compound & case & method & remark & adsorbed-product state energy with respect to the isolated reactants (with annealing of the surface) [eV] \\
\hline
Mo(110) (clean surface) & reaction MoF6 → MoF4* + F* + F* (in which further bonds part too), 1.12 nm² cell & RPBE//r²SCAN+rVV10 & not checked against measurements; other bonds change too & -3.54 \\